Calculated properties

Calculations on the Sc-H pair (Sc_Hf–H_i) in polar orthorhombic HfO2 (space group Pca21) (charge -1, spin 1/2, about C1 symmetry, nucleus: Hf with 7 O at 2.04 to 2.26 Å, 2.6 Å from the atom with the most spin) with hybrid DFT (HSE06) (remark: hardly checked against measurements for such a metal; this charge is never the stable one; the electron may be partly the host's own; the orbital term is left out, and may be large; the isotropic part lacks core polarization) yield a smallest-magnitude principal value of the ¹⁷⁷Hf hyperfine tensor of 3.82 MHz, an intermediate-magnitude principal value of the ¹⁷⁷Hf hyperfine tensor of 5.90 MHz and a largest-magnitude principal value of the ¹⁷⁷Hf hyperfine tensor of 32.8 MHz. With hybrid DFT (HSE06), we obtain for an O vacancy with added H near the interface of amorphous La2O3 on amorphous HfO2 (0.5 Å into the amorphous HfO2 from interface 1) (remark: one site in one model) a total spin magnetic moment (q = 0) of 1 μB, a length of the shortest bond formed by the H atom, with Hf, charge state 0 of 2.047 Å, an atomic charge of H in the intrinsic atomic orbital basis, charge state 0 of -0.27 e and a maximum Hirshfeld spin moment on a single atom (Hf), charge state 0 of 0.40 μB. Calculations on the reaction O-H* + WF6 → O-WF5* + HF (first ligand exchange) on β-Si3N4(0001) (OH: 6.0/nm², NH: 6.0/nm²) (1.50 nm² surface cell) with transition-state theory on HSE06-D3(BJ)//r2SCAN+rVV10 with a ωB97M-V cluster correction (remark: r2SCAN+rVV10 missed its lab check on barriers; a lower path may exist) yield a log10(r/s⁻¹) per free site from the gas at 1 Torr and 100 °C of -7.3, a log10(r/s⁻¹) per free site from the gas at 1 Torr and 200 °C of -5.6, a log10(r/s⁻¹) per free site from the gas at 1 Torr and 300 °C of -4.5 and a log10(r/s⁻¹) per free site from the gas at 1 Torr and 400 °C of -3.7. Calculations on the reaction O-Zr(NMe2)3* + H2O → O-Zr(NMe2)2(OH)* + HNMe2 (co-reactant's ligand exchange; following O-H* + Zr(NMe2)4 → O-Zr(NMe2)3* + HNMe2; the grafted Zr is bonded to two O and one OH of the surface) on OH-terminated amorphous Ta2O5 (4.7 OH/nm²) (surface cell area 1.27 nm²) with ωB97M-V//r2SCAN+rVV10 (remark: r2SCAN+rVV10 missed its lab check on barriers; a higher saddle may lie on the way; one patch of a glass that a learned potential made; the reference surface relaxed to a lower form; the starting fragment isn't quite the equation's) yield an E_a (relative to the adsorbed state) of 0.86 eV and an energy of the transition state above the separated reactants of 0.15 eV. With PBEsol on HSE06 geometries, we obtain for the Si-W pair (Si_Hf–W_Hf) in HfZrO4 (space group Pc) (polar orthorhombic phase, Hf and Zr in alternate (001) planes, charge -1, spin 3/2, about C1 symmetry, nucleus: Hf with 7 O at 2.04 to 2.31 Å, 3.44 Å from the atom with the most spin) a Voronoi spin population of the atom of 0.013 electrons. With hybrid DFT (HSE06), we obtain for the F-vacancy pair (F_O–Va_O) in ZrSiO4 (space group I41/amd) (charge -2, spin 1/2, about Cs symmetry, nucleus: F with 2 Zr at 2.08 to 2.26 Å, part of the defect, 4.32 Å from the atom with the most spin) a Voronoi spin population of the atom of -0.003 electrons and a p-orbital spin population in the atom's PAW sphere of -0.001 electrons. Calculations on the Be-Si pair (Be_Ga–Si_Ga) in β-Ga2O3 (lowest-energy configuration for each charge state) with DD-r2SCAN (remark: the supercell may bias an open shell's anisotropy; not checked against measurements) yield a lowest principal value of the force dipole tensor at defect charge q = +1, Fermi level at the top of the valence band (positive when it dilates the crystal) of -15.5 eV, an intermediate principal value of the elastic dipole tensor (positive = expansive) for charge state +1, Fermi level at the VBM of -13.7 eV and a highest elastic dipole principal value for the defect with charge +1, Fermi level at the top of the valence band (expansion positive) of -8.8 eV. Calculations on B impurity at the Ru(0001)/Ti(0001) CSL interface (1 solute per 1.01 nm², 16:13 surface unit cell match, twist angle 13.9°, Ti strain 2.2% and 2.2%) with RPBE (remark: the same calculation in r2SCAN missed its lab check; an idealized interface, with no sites tried inside the Ti; the conductor would break within itself first) yield a Rice-Wang change in work of separation per solute atom, solute on the Ti fracture surface (negative if embrittling) of 0.29 eV. Calculations on an Ar interstitial in Ta2N (space group P-31m) (other low-energy Ar position, 6 Ta + 8 N coordination, distance to nearest ideal Ta site 2.16 Å) with RPBE on rescaled r2SCAN geometries (remark: not checked against measurements; the lowest interstitial has a host atom off its site, which may take a high barrier to reach) yield a ΔE vs. r2SCAN ground-state site (Ar coordinated by 6 Ta + 6 N, off-site host Ta), excl. ZPE of 0.22 eV. Calculations on a free-standing (11-20) film of 9 cation layers cut from hexagonal (P-3m1) La2O3 (indices in the a, b, c = 3.9, 3.9, 6.1 Å setting, adsorbate-free) with LDA on r2SCAN+rVV10 geometries (remark: not checked against measurements) yield a γ_surf (mean of both faces) of 1.2 J m⁻², a ΔE vs. bulk hexagonal (P-3m1) of 350.2 meV per cation and an absolute vacuum-level difference between the two surfaces of 0.00 eV. Calculations on a Zn atom (bonded to 4 O; 3.71 Å from the defect) at an O vacancy holding one H (charge -1; as H on metal; the missing O was bonded to 2 Ga and 1 Zn; nearest metals Ga at 1.4 Å, Ga at 1.6 Å, Zn at 1.7 Å, Zn at 3.2 Å and Zn at 3.3 Å) in a-Ga-Zn-O (cation ratio Ga:Zn = 1:5) with LAK on r2SCAN geometries (remark: such values missed their lab check; a learned potential made the glass; it may ionize in a larger cell; metals trap two of the electrons, and in HSE06 such forms are almost never as stable as charge +1) yield a C_Q(⁶⁷Zn) of -24.4 MHz. Calculations on a Cl atom (bonded to Ta, and to Si of the surface; one of 2 alike) of intact adsorbed TaCl5 on bare Si(100) in the p(2×2) buckled-dimer reconstruction (coverage = 0.85/nm2) with HSE06 ΔSCF on r2SCAN+rVV10 geometries (remark: not checked against measurements; partly dissociated, with a bond stretched by over 18%; at best metastable, as a reacted form is lower) yield a core-level Cl 2p3/2 binding-energy shift relative to Cl bonded to Ta in gaseous TaCl5, a mean over 5 such atoms of -1.52 eV. Calculations on the reaction Si2Cl6(g) → Si2Cl5* + Cl* (dissociative adsorption) at the two atoms of one dimer (bare Ge and bare Ge) on otherwise H-passivated Ge(001)-2×1 surface (surface cell area 2.56 nm²) with transition-state theory on HSE06-D3(BJ)//r2SCAN+rVV10 (remark: r2SCAN+rVV10 missed its lab check on barriers; a barrierless path may exist) yield a log10(rate/s⁻¹) per free site from the gas at 1 Torr, 300 °C of 2.3, a log10(rate/s⁻¹) per free site from the gas at 1 Torr, 400 °C of 2.0, a log10(rate/s⁻¹) per free site from the gas at 1 Torr, 500 °C of 1.8, a log10(k/s⁻¹) from the adsorbed state at 300 °C of 8.1, a log10(k/s⁻¹) from the adsorbed state at 400 °C of 8.7 and a log10(k/s⁻¹) from the adsorbed state at 500 °C of 9.1. Calculations on an O atom (bonded to 1 In, 1 Ga and 2 Zn; to 1 In, 2 Ga and 1 Zn without the defect; 3.92 Å from the defect) at interstitial H (charge +1; as a hydroxyl; nearest metals Zn at 2.4 Å, Zn at 2.4 Å, Zn at 2.5 Å, In at 2.8 Å and Ga at 2.8 Å) in amorphous oxide with a metal composition of In:Ga:Zn = 1:3:6 with HSE06 on r2SCAN geometries (remark: such values missed their lab check; a learned potential made the glass; includes a lasting rearrangement of the glass) yield a ¹⁷O quadrupole coupling C_Q (eQV_zz/h) of -1.99 MHz. With r2SCAN+rVV10, we obtain for an O vacancy near the interface of SiO2 on polar 4H-SiC surfaces (0.4 Å into the amorphous SiO2 from interface 2, the C face, (000-1), of 4H-SiC against SiO2, total charge 0, reaction: Si-C + H2O → Si-OH + H-C) (remark: one path at one site in one model; the top is that of the reactants' approach, before the bond breaks; not checked against measurements) a forward activation energy of 0.21 eV and an E_TS − E_FS of 3.10 eV. With PBEsol on HSE06 geometries, we obtain for a B antisite on the N site in hexagonal BN (at the measured lattice, charge -1, spin 1/2, about C3v symmetry, nucleus: B with 2 N at 1.46 Å and 1 B at 1.57 Å, 1.57 Å from the atom with the most spin, mean of 3 alike) an isotropic component of the boron-11 hyperfine interaction of -10.6 MHz, an axial part b of the boron-11 hyperfine tensor (where A∥ = a + 2b) of 5.55 MHz, a nuclear quadrupole coupling constant of ¹¹B of 4.17 MHz and a Voronoi spin population of the atom of 0.096 electrons. With LAK on r2SCAN+rVV10 geometries, we obtain for 2H-WSe2 (P63/mmc) with P on 2.08% of the Se sites (6.7×10²⁰ cm⁻³) (bulk layered crystal, periodic array of neutral dopants, at the undoped r2SCAN+rVV10 lattice, no spin-orbit coupling) (remark: the same calculation in HSE06 missed its lab check) a rigid-band c-axis hole optical mass of the dopant-free host at the same carrier concentration of 1.14 m_0 and a hole optical effective mass perpendicular to c from the rigid bands of the pristine host at equal carrier density of 0.730 m_0. With r2SCAN+rVV10, we obtain for the etch step *Y + *OH + HF(g) + H2O(g) → *Y-F + H2O(g) + H2O(g) (HF turning OH into H2O, with H2O as the proton's relay) on hydroxylated bixbyite Y2O3(111), with 3.1 bridging OH per nm² (1.94 nm² cell) (remark: not checked against measurements; a higher saddle may lie on the way; a lower path may exist) a highest overall barrier between any state and a later state, with the desorption step counted of 1.86 eV. Calculations on a substitutional Te impurity at the C site in 3C-SiC (space group F-43m) (defect charge of +2) with HSE06 (partly with r2SCAN force constants) + T-matrix (remark: not checked against measurements; the defect's scattering is probably a little low; a charged defect's resonance can depend on the cell's size) yield a frequency of the lowest phonon-scattering resonance, sharp or broad, determined from scattering phase shifts of 4.1 THz. Calculations on gaseous Mo(OSiH2OSiH2N(CH3)2)(N(CH3)2)3 with ωB97M-V//ωB97X-D3(BJ) yield a singlet–triplet gap (E_T − E_S) of 30.5 kJ mol⁻¹. With DFT (r2SCAN), we obtain for a Ga atom (bonded to 6 O; to 4 O without the defect; 3.71 Å from the defect) at an O vacancy holding two H (charge 0; as two H on metals; the missing O was bonded to 2 Ga and 1 Zn; nearest metals Ga at 1.7 Å, Zn at 2.6 Å, Ga at 2.6 Å, Ga at 3.1 Å and Ga at 3.1 Å) in amorphous In-Ga-Zn oxide (In:Ga:Zn = 1:2:1) (remark: such values missed their lab check; a learned potential made the glass; includes a lasting rearrangement of the glass) a nuclear quadrupole coupling constant C_Q of ⁷¹Ga of -29.7 MHz and a quadrupolar asymmetry of 0.31. Calculations on an O atom (bonded to 4 In; 3.46 Å from the defect) (the higher in coupling of 2 such) at an O vacancy (charge 0; the missing O was bonded to 2 In and 1 Zn; nearest metals In at 1.5 Å, In at 1.9 Å, Zn at 2.1 Å, Zn at 3.6 Å and In at 3.6 Å) in a-In-Zn-O (cation ratio In:Zn = 2:1) with LAK on r2SCAN geometries (remark: such values missed their lab check; a learned potential made the glass; includes a lasting rearrangement of the glass) yield a ¹⁷O quadrupole coupling C_Q (eQV_zz/h) of -0.97 MHz. Calculations on the recoil ejection of Ge from the surface of 2×1-reconstructed Si0.5Ge0.5(100) with one H on each dimer atom, modified by H-to-F replacement at 4.9 per nm² (kick along the outward normal to the Ge atom, which has 2 Ge-Si and 1 Ge-Ge bonds to the surface and lies 2.62 Å below the highest atom, 1.22 nm² cell at 0 K) with DFT (r2SCAN) (remark: on a coarse k-mesh that may miss the band edges) yield a calculated pre-kick E_gap of the slab of 0.64 eV. Calculations on an O atom (bonded to 2 In and 2 Zn; 2.43 Å from the defect) at an O vacancy holding two H (charge 0; as two H on metals; the missing O was bonded to 4 Zn; nearest metals Zn at 1.9 Å, Zn at 1.9 Å, Zn at 1.9 Å, Zn at 2.2 Å and Ga at 3.5 Å) in amorphous oxide with a metal composition of In:Ga:Zn = 5:1:6 with HSE06 on r2SCAN geometries (remark: such values missed their lab check; a learned potential made the glass) yield a ¹⁷O quadrupole coupling C_Q (eQV_zz/h) of -4.14 MHz. With hybrid DFT (HSE06), we obtain for the Zn-Zr pair (Zn_Al–Zr_Al) in corundum (Al2O3) (charge -1, spin 1/2, about C1 symmetry, nucleus: Al with 6 O at 1.81 to 2.00 Å, 3.29 Å from the atom with the most spin) an aluminum-27 nuclear quadrupole coupling eQV_zz/h of -4.19 MHz, a η_EFG of 0.71, a Voronoi spin population of the atom of 0.005 electrons, a N_s↑ − N_s↓ in the atom's PAW sphere of 0.002 electrons, a p-orbital spin population in the atom's PAW sphere of 0.001 electrons and a N_d↑ − N_d↓ in the atom's PAW sphere of 0.001 electrons. Calculations on an O vacancy with added 2 F near the interface of SiO2 on Si0.75Ge0.25(001) strained to Si (distance from interface 1 into the amorphous SiO2: 0.4 Å) with DFT (r2SCAN) (remark: one site in one model; not checked against measurements) yield a binding energy (positive if bound) relative to 2 separate atoms of interstitial F 5.3 Å into the amorphous SiO2 (Fermi level at the VBM of Si0.75Ge0.25) of 3.89 eV, a binding energy (positive if bound) relative to 2 separate atoms of interstitial F 5.3 Å into the amorphous SiO2 (Fermi level at mid-gap of Si0.75Ge0.25) of 3.32 eV and a binding energy (positive if bound) relative to 2 separate atoms of interstitial F 5.3 Å into the amorphous SiO2 (Fermi level at the CBM of Si0.75Ge0.25) of 2.75 eV. With binary-encounter-Bethe (BEB) theory on G0W0 levels//ωB97X-D3(BJ), we obtain for gaseous SiHFI2 (name: fluorodiiodosilane) (remark: not checked against measurements) an electron energy at the ionization cross section maximum of 61 eV. With ωB97M-V/C-PCM//B3LYP-D4, we obtain for aqueous-phase scission of the silicon–oxygen bond in Si(OSiH3)(OH)2-OSiH3 (a molecular model for SiO2) by H3PO4 (2 additional explicit water molecules, 1 M etchant, associative mechanism) (remark: this method missed its lab check) a ΔG‡(25 °C, largest rise from reactants or any earlier minimum) of 69.9 kJ mol⁻¹ and a log10 of the Eyring rate constant per bond (s⁻¹) at 25 °C and 1 M etchant of 0.5. With binary-encounter-Bethe (BEB) theory on G0W0 levels//ωB97X-D3(BJ), we obtain for gaseous Ir(hfac)(C2H4) (name: (ethylene)(hexafluoroacetylacetonato)iridium) (remark: not checked against measurements) a k_ion (Maxwellian electrons, k_BT = 2 eV) of 1.1e-15 m³/s, a k_ion (Maxwellian electrons, k_BT = 3 eV) of 7.2e-15 m³/s, a k_ion (Maxwellian electrons, k_BT = 5 eV) of 4e-14 m³/s and a k_ion (Maxwellian electrons, k_BT = 10 eV) of 2e-13 m³/s. With transition-state theory on r2SCAN+rVV10, we obtain for the reaction Si-O + HBr → Si-Br + H-O of one molecule with one Si-O bond in amorphous SiO2 with one OH group per six Si atoms (Si36O75H6 model) (for one representative 1.61 Å Si–O bond, attacked Si coordinated by 4 O, leaving O by 2 Si, Si–O–Si angle 156°) (remark: not checked against measurements; the glass is a bond-switching model; may be several orders of magnitude too high; no tunnelling or back reaction) a log₁₀ k (k in s⁻¹, from the reactant complex, 25 °C) of -23.2 and a log10 of the number of reactions per bond per second at 25 °C when equilibrated with the gas at 1 bar of -29.6. With PBE0-D3(BJ)//ωB97X-D3(BJ), we obtain for the gas-phase abstraction Cu(acac)2 + NH2 → Cu(CH3C(O)CHC(CH2)O)(acac) + NH3 (acac: acetylacetonate) (remark: the same calculation in ωB97M-V missed its lab check on activation energies) an enthalpy of activation at 298 K (triplet pathway, from separated reactants) of 10.1 kJ mol⁻¹. Calculations on thermal ALD of CuAl2 on Al/Cu-terminated θ-CuAl2(101) from Cu(acac)2, then Al(CH3)3 (doses: 10 Pa for 2 s then 100 Pa for 10 s, with 5 s purges, acac: acetylacetonate) with a mean-field microkinetic model on optB88-vdW//rev-vdW-DF2 (worse than guessing on published processes) (remark: this model missed its lab check; growth from the precursor alone may be false; the precursor already loosens a ligand as it lands; the model has no sink for the precursor's carbon, so any that stays limits growth; saturation is unsure, as dense layers rebuild the surface; growth, off the film's composition, with solid C favoured; the co-reactant alone keeps depositing its own metal; the cycles swing, perhaps falsely, and their mean is taken) yield a net Al gain per ALD cycle at a substrate temperature of 400 °C of 2.4 atoms/nm² and a net Cu gain per ALD cycle at a substrate temperature of 400 °C of 0.54 atoms/nm².